First-principles data

crystal; space group; system; theory; remark; result
Zr₃C₂N; P6₃22; -; PET-OMat-S (machine-learned potential); -; volume 13 Å³/atom
SnCdSe₂; -; isolated sheet; r²SCAN+D3(BJ); doubtful; ionization potential 5.7 eV
Pt₃SSe₂Te₃; -; isolated sheet; rev-vdW-DF2; doubtful; work function 5.2 eV
In₃GaP₄; P4̄3m; -; MACE-MPA-0+D3(BJ) (machine-learned potential); -; volume 24 Å³/atom
CdCuZnTe₃; Imm2; +0.5% [010] uniaxial strain; PET-MAD-S 1.6 (machine-learned potential); -; volume 29 Å³/atom
matlockite (PbFCl); -; -3% biaxial strain parallel to (100), zero out-of-plane strain; DFT-PBEsol; -; static dielectric constant 25
6R-CaGe₂; -; -; DFT-r2SCAN; -; "elastic constant C44 44.25 GPa; Poisson's ratio (Hill average) 0.220; longitudinal speed of sound in a polycrystal 4.983 km/s; transverse speed of sound in a polycrystal 2.986 km/s; elastic Debye temperature 343.7 K"
ScZnInO₄; R3m; -0.8% [112̄0] uniaxial strain; SevenNet-l3i5+D3(BJ) (machine-learned potential); without LO-TO splitting; highest zone-center phonon 603 cm-1
EuRe₂SiC; Cmcm; -; PBE+U; -; "lattice constant a 4.046 Å; lattice constant b 10.83 Å; lattice constant c 7.451 Å"
AgCuPdSn; Pmm2; -; DFT-r2SCAN; -; volume 16 Å³/atom
EuZn₂Sn₂; P4/nmm; -; PBE+U; -; volume 25 Å³/atom
β-NaS; P63/mmc; +1% uniaxial strain along [0001]; PBE+D4; -; computed smallest direct gap 1.140 eV